Computed values

formula & symmetry & system & theory & remark & result \\
\hline
Y2Ni4AlSi3 & P-4m2 & +1.6% biaxial strain in the (001) plane & BEEF-vdW & doubtful & density of states within about 0.2 eV of the Fermi level 0.535 states/eV per atom \\
HfSTe & Aem2 & +6.75% shear strain between [001] and [010] & HSE06+D3(BJ) & - & density of states within about 0.2 eV of the Fermi level 0.083 states/eV per atom \\
NbRu2Co & Pmm2 & - & optB88-vdW & - & density of states within about 0.2 eV of the Fermi level 1.129 states/eV per atom \\
Hf3S3Se2Te & Cm & lattice fixed to that of Mo3S3Se2Te & vdW-DF-cx & - & density of states within about 0.2 eV of the Fermi level 0.422 states/eV per atom \\
Fe3Ir & P6_3/mmc & +1.5% isotropic strain within the (0001) plane & GGA-PBEsol & - & density of states within about 0.2 eV of the Fermi level 1.233 states/eV per atom; energy relative to the unstrained cell 10.27 meV/atom; mean in-plane stress, positive in tension 9.919 GPa \\
VMnCoPt & Pmmm & - & r²SCAN & doubtful & density of states within about 0.2 eV of the Fermi level 0.552 states/eV per atom; mean Fermi velocity 3.568 10⁵ m/s; spin polarisation near the Fermi level -79.69 %; largest spin moment on one atom 3.511 μB; orbital moment of the most magnetic element 0.019 μB \\
W2Mo2CrC5 & Amm2 & -1.5% isotropic strain within the (001) plane & r²SCAN & - & density of states within about 0.2 eV of the Fermi level 0.192 states/eV per atom; mean in-plane stress, positive in tension -13.11 GPa \\
La2CrCu3P4 & P-4m2 & lattice fixed to that of La2CrIr3P4 & rMGGAC & doubtful & density of states within about 0.2 eV of the Fermi level 0.217 states/eV per atom \\
YMnCuSb2 & I-4m2 & - & vdW-DF & not the ground state & density of states within about 0.2 eV of the Fermi level 0.727 states/eV per atom; spin polarisation near the Fermi level -49.68 %; largest spin moment on one atom 3.470 μB \\
LaBi2 & Cmcm & - & SG4 & - & density of states within about 0.2 eV of the Fermi level 0.529 states/eV per atom \\
Ga3AlNAs3 & R3m & - & r²SCAN & - & density of states within about 0.2 eV of the Fermi level 0.066 states/eV per atom \\
TiMoSi2C4 & P3m1 & - & r²SCAN & - & density of states within about 0.2 eV of the Fermi level 0.225 states/eV per atom; shear modulus (Hill average) 92.38 GPa; Young's modulus (Hill average) 241.0 GPa; elastic constant C11 359.6 GPa; elastic constant C12 138.7 GPa; elastic constant C13 122.1 GPa \\
RbSnTe2 & I4/mcm & - & HSE & - & density of states within about 0.2 eV of the Fermi level 0.260 states/eV per atom \\
MgCu2WN4 & I-42m & - & TPSS & - & density of states within about 0.2 eV of the Fermi level 0.649 states/eV per atom \\
W3Si2 & P4/mbm & -2% isotropic strain within the (001) plane & GGA-PBEsol & - & density of states within about 0.2 eV of the Fermi level 0.504 states/eV per atom; mean in-plane stress, positive in tension -6.871 GPa \\
Rh5Al3 & Cmmm & +2% isotropic strain within the (010) plane & LDA & - & density of states within about 0.2 eV of the Fermi level 0.717 states/eV per atom \\